Calculated properties

1. cubic ScPt₂Ga (Fm3̄m): DFT-PBE density 12.71 g/cm3, cohesive energy per atom 5.40 eV/atom, DOS at the Fermi level 0.45 per eV per atom
2. cubic Ag₃VS₄ (P4̄3m): r²SCAN+rVV10 density 4.02 g/cm3, decomposition energy ΔE_d (compound minus competing phases) 52 meV/atom, cohesive energy per atom 3.76 eV/atom
3. tetragonal NaRuSb (P4/nmm): DFT (r2SCAN) density 6.11 g/cm3, decomposition energy ΔE_d (compound minus competing phases) 34 meV/atom, cohesive energy per atom 3.62 eV/atom, DOS at the Fermi level 0.29 per eV per atom
4. vacancy-ordered double perovskite Cs₂HfCl₆: DFT-PBE density 3.51 g/cm3, decomposition energy ΔE_d (compound minus competing phases) -100 meV/atom, cohesive energy per atom 3.90 eV/atom; vs observed: density 3.9 g/cm³ (single crystal)
5. triclinic As₂TeSeS (P1): r²SCAN+D4 density 4.40 g/cm3, decomposition energy ΔE_d (compound minus competing phases) 57 meV/atom
6. orthorhombic CuC₄N₃ (Ima2): r²SCAN+rVV10 density 2.37 g/cm3, decomposition energy ΔE_d (compound minus competing phases) 445 meV/atom, cohesive energy per atom 5.74 eV/atom
7. LiVMoCl6 (Fdd2): DFT-PBE density 3.04 g/cm3, decomposition energy ΔE_d (compound minus competing phases) 132 meV/atom, cohesive energy per atom 3.63 eV/atom
8. NiVOF5 (Pc): r²SCAN+U+rVV10 density 3.92 g/cm3, decomposition energy ΔE_d (compound minus competing phases) 0 meV/atom
9. hexagonal Zr₅Pt₃Sn (P6₃/mcm): DFT-PBE density 10.47 g/cm3, decomposition energy ΔE_d (compound minus competing phases) 188 meV/atom, cohesive energy per atom 6.36 eV/atom, DOS at the Fermi level 0.90 per eV per atom
10. tetragonal LuZrSn₄ (I4₁md): DFT (r2SCAN) density 8.54 g/cm3, decomposition energy ΔE_d (compound minus competing phases) 7 meV/atom, cohesive energy per atom 4.31 eV/atom, DOS at the Fermi level 0.33 per eV per atom
11. Ag2NiCoO4 (P2/m): DFT (r2SCAN) density 7.43 g/cm3, decomposition energy ΔE_d (compound minus competing phases) -3 meV/atom, cohesive energy per atom 4.21 eV/atom, DOS at the Fermi level 0.22 per eV per atom
12. Rb2Si2C8O5 (R3): r²SCAN+rVV10 density 2.86 g/cm3, cohesive energy per atom 6.55 eV/atom, DOS at the Fermi level 0.003 per eV per atom
13. monoclinic KCo₂O₃ (Cc): r²SCAN+U density 4.03 g/cm3, decomposition energy ΔE_d (compound minus competing phases) 14 meV/atom
14. tetragonal KLiS (P4/nmm): DFT (r2SCAN) density 2.00 g/cm3, decomposition energy ΔE_d (compound minus competing phases) -40 meV/atom
15. monoclinic Cs₂CuMnCl₆ (C2/m): DFT (r2SCAN) density 3.53 g/cm3, cohesive energy per atom 3.31 eV/atom
16. tetragonal Li₃BeF₅ (P4̄2₁m): DFT (r2SCAN) density 2.51 g/cm3, decomposition energy ΔE_d (compound minus competing phases) 26 meV/atom, cohesive energy per atom 4.71 eV/atom
17. trigonal IrAsI (P3̄m1): r²SCAN+D3 density 9.12 g/cm3, decomposition energy ΔE_d (compound minus competing phases) 152 meV/atom
18. trigonal SrCd₂As₂ (P3̄m1): DFT (r2SCAN) density 5.93 g/cm3, decomposition energy ΔE_d (compound minus competing phases) -92 meV/atom, cohesive energy per atom 2.72 eV/atom
19. trigonal Cd₂Si₇P₇Te₂ (P3̄): r²SCAN+rVV10 density 3.43 g/cm3, decomposition energy ΔE_d (compound minus competing phases) 29 meV/atom, cohesive energy per atom 3.90 eV/atom
20. orthorhombic ScNiSn (Pnma): DFT-PBE density 6.71 g/cm3, decomposition energy ΔE_d (compound minus competing phases) 11 meV/atom, cohesive energy per atom 4.64 eV/atom, DOS at the Fermi level 0.50 per eV per atom
21. BaCoFe3O7 (P1): r²SCAN+U density 4.99 g/cm3
22. tetragonal ThMn₂Al₂ (I4/mmm): DFT (r2SCAN) density 6.61 g/cm3, decomposition energy ΔE_d (compound minus competing phases) 44 meV/atom, cohesive energy per atom 4.21 eV/atom, DOS at the Fermi level 0.45 per eV per atom
23. δ2-MoN: DFT (LDA) density 9.49 g/cm3, DOS at the Fermi level 0.44 per eV per atom; vs observed: MoN (hexagonal): density 9.18 g/cm³ (theoretical (full) density)
24. rhombohedral Rb₃Sb₇ (R3m): r²SCAN+rVV10 density 4.00 g/cm3, decomposition energy ΔE_d (compound minus competing phases) 108 meV/atom, cohesive energy per atom 2.46 eV/atom